Task: estimate the rev-vdW-DF2//r2SCAN+rVV10 result for the reaction Hf(NMe2)3* + F* + HNMe2(g) → Hf(NMe2)4* + HF(g) at a top Hf atom (originally bonded to 6 F) on (100) HfF₄ (1.52 nm² surface cell) (remark: not checked against measurements; a state may be metastable).
Answer: reaction energy of the ligand's uptake 0.61 eV

Q: What does LAK ΔSCF on r2SCAN geometries give for an In atom (with a share of the trapped electrons; neighbours O at 2.12, 2.17, 2.17 and 2.21 Å; nearest metal In at 2.84 Å; 3.59 Å from the defect) at interstitial H (charge -1; as a hydroxyl; nearest metals Ga at 2.6 Å, Ga at 2.6 Å, In at 2.8 Å, Ga at 3.1 Å and Ga at 3.1 Å) in amorphous ternary oxide containing indium and gallium in a mole ratio of 1 to 5 (remark: not checked against measurements; a learned potential made the glass; metals trap two of the electrons, and in HSE06 such forms are almost never as stable as charge +1; without the cell's charged background, about 0.2 eV higher per unit of positive charge)?
A: The core-level In 3d binding-energy shift (relative to its element's mean in the defect-free film) is -0.67 eV.

Q: What does r2SCAN+rVV10 give for the reaction Si-O + HCl → Si-Cl + H-O of one molecule with one Si-O bond in carbon-doped oxide (SiCOH) with one CH3 for every three Si (amorphous Si₃₀C₁₀O₅₅H₃₀ model) (a single typical 1.63 Å bond between the attacked Si (bound to 3 O, 1 C) and the leaving O (bound to 2 Si, bond angle 144°)) (remark: this method missed its lab check on reaction energies; the glass is a bond-switching model)?
A: The reaction energy (from the free gas and the empty glass, negative if favourable) is 1.08 eV.

Task: estimate the r2SCAN+rVV10 result for pseudomorphic Fe on V(100) (remark: this method missed its lab check on wetting; the program warned about an electronic state; the slab's magnetism may be an artefact).
Answer: energy per atom to add monolayer 2 from the unstrained bulk metal -0.08 eV, energy per atom to add monolayer 3 from the unstrained bulk metal -0.06 eV and energy per atom to bury the first monolayer under the substrate's top layer -0.09 eV

Task: estimate the r²SCAN result for an O atom (bonded to 2 In and 1 Ga; 2.42 Å from the defect) at interstitial H (charge +1; as a hydroxyl; nearest metals Zn at 2.6 Å, In at 2.6 Å, In at 2.7 Å, Ga at 3.3 Å and Ga at 3.6 Å) in low-density a-InGaZnO₄ model with ρ = 4.75 g·cm⁻³ (remark: not checked against measurements; a learned potential made the glass; includes a lasting rearrangement of the glass; without the cell's charged background, about 0.2 eV higher per unit of positive charge; with the core hole its sign may differ).
Answer: initial-state O 1s binding-energy shift (relative to its element's mean in the defect-free film) -0.26 eV and initial-state O 1s binding-energy shift (relative to the same atom without the defect) -0.19 eV

Q: What does optB88-vdW//r2SCAN+rVV10 give for the reaction C6H9* + H2O → hexyne + OH* at a full inhibitor layer of 3-hexyne (bound by hexyne → C6H9* + ½ H2; 2.7 per nm²) on bare Cu(111) (1.48 nm² cell) (remark: r2SCAN+rVV10 missed its lab check on layers' densities and losses; a higher saddle may lie on the way)?
A: The activation barrier (from the adsorbed state) is 0.65 eV and the transition-state energy (relative to the separated reactants) is 0.29 eV.

Task: estimate the PBEsol (partly with r2SCAN force constants) + T-matrix and Boltzmann transport result for magnesium-site phosphorus in magnesium monoxide (MgO) [Fm3̄m, No. 225] (defects of charge +1, ignoring scattering from mobile carriers) (remark: the same calculation in r2SCAN missed its lab check on dopants that give free carriers; the defect's scattering is probably a little low).
Answer: threshold defect concentration (lowering the lattice thermal conductivity at 300 K by 10%) 2.9e+19 cm⁻³ and threshold defect concentration (lowering the lattice thermal conductivity at 300 K by 50%) 5e+20 cm⁻³

Q: What does r2SCAN+rVV10 give for a lone Ni adatom at an A-type step edge on the Ni(111) surface (remark: this method missed its lab check on barriers)?
A: The hopping barrier on the upper terrace is 0.130 eV, the hopping barrier along the step's foot is 0.495 eV, the barrier for descending the step by a hop, from its upper edge is 0.553 eV, the Ehrlich-Schwoebel barrier by a hop (descent saddle less terrace saddle) is 0.550 eV, the barrier for descending the step by exchange, from its upper edge is 0.349 eV and the Ehrlich-Schwoebel barrier by exchange (descent saddle less terrace saddle) is 0.346 eV.

Q: What does r2SCAN+rVV10 give for the reaction [C4H4S]* + Ru(tmm)(CO)3 → [C4H4S]Ru(tmm)(CO)2* + CO (Ru(tmm)(CO)3 = tricarbonyl(trimethylenemethane)ruthenium) at a full inhibitor layer of thiophene (bound by thiophene → C4H4S*; 2.5 per nm²) on bare (0001) face of ruthenium (1.57 nm² supercell) (remark: an unconfirmed saddle)?
A: The reacting Ru-S distance at the transition state is 4.52 Å and the reacting Ru-C distance at the transition state is 2.69 Å.

Task: estimate the HSE06 ΔSCF on r2SCAN+rVV10 geometries result for a C atom (in C5H5Ru; bonded to H, 2 C and Ru; one of 5 alike) of the adsorbed product of the step O-H* + RuCp2 → O-Ru(C5H5)* + CpH on hydroxylated α-Al2O3(0001), with 15.3 bridging OH per nm² (coverage 0.73 per nm²) (remark: its lab check passed, but had no case like this; the product may have lower forms).
Answer: core-level C 1s binding energy (from the vacuum level of the adsorbate-free surface, calibrated to one measured line) 288.80 eV

Q: What does rev-vdW-DF2 give for the reaction CH3CH2OH* → CH2CH2OH* + H* on Rh(111) precovered with 6.0 Cl per nm² (1.01 nm² cell)?
A: The C-H distance in the transition state (breaking bond) is 1.58 Å, the magnitude of the transition state's imaginary frequency (rigid slab) is 884 cm-1, the net Bader charge on the adsorbate in the transition state is 0.08 e and the zero-point correction to the forward barrier is -0.16 eV.

Q: What does HSE06 ΔSCF on r2SCAN+rVV10 geometries give for a Mo atom (in CHCl3MoO2; bonded to 2 O and 3 Cl, and to O of the surface) of the adsorbed product of the step O-MoCl4* + HCOOH → O-MoCl3(O2CH)* + HCl (earlier: MoCl5 binds at O-H and loses Cl as HCl) on low-cristobalite SiO₂ (101) facet terminated by single silanols at 4.9/nm² (θ = 0.61 nm⁻²) (remark: not checked against measurements; the product may have lower forms; less sure, as electrons probably drifted into a level that the hole pulls down; about the mean of a spin-split line; functionals disagree widely; less sure for a transition metal in a compound)?
A: The core-level Mo 3d5/2 binding-energy shift (relative to Mo bonded to 6 C in gaseous hexacarbonylmolybdenum) is 4.67 eV.

Task: estimate the HSE06-D3(BJ) on r2SCAN+rVV10 geometries result for one Cl atom on free-standing pristine hexagonal bilayer SiO2 (remark: barely checked against measurements).
Answer: binding energy (at its deepest site, against the free atom, positive if bound) 0.09 eV and energy relative to ½ Cl2 (at its deepest site) 1.23 eV

Task: estimate the r²SCAN result for substitutional F at the O site in a-InGaZnO with In:Ga:Zn = 4:1:1 (O site originally coordinated by Zn (2.02 Å) and three In (2.16, 2.16 and 2.39 Å)) (remark: a learned potential made the glass; not checked against measurements; one site in one model).
Answer: reaction energy of filling the O vacancy (negative if favourable) (from ½F2, charge 0 when empty and +1 when filled, Fermi level at the conduction band minimum) -5.19 eV and reaction energy of filling the O vacancy (negative if favourable) (from ½F2, charge +2 when empty and +1 when filled, Fermi level at the conduction band minimum) -4.50 eV

Q: What does r2SCAN + SOC give for Cu2 Hf1 In1 [Fm3̄m, No. 225] (remark: not checked against measurements)?
A: The electron-phonon coupling constant λ is 0.305, the transport electron-phonon coupling constant λ_tr is 0.355 and the logarithmic average phonon energy ω_log is 11.6 meV.

Q: What does harmonic transition-state theory on optB88-vdW//rev-vdW-DF2 give for MoOCl_ads → MoO_ads + Cl_ads on silicon-terminated Mo₃Si(110) (remark: the same calculation in rev-vdW-DF2 missed its lab check on barriers)?
A: The log10 of the forward rate constant in s⁻¹ (200 °C) is 2.9, the log10 of the forward rate constant in s⁻¹ (300 °C) is 4.6, the log10 of the forward rate constant in s⁻¹ (400 °C) is 5.7 and the log10 of the backward rate constant in s⁻¹ (300 °C, per site at unit coverages) is 10.3.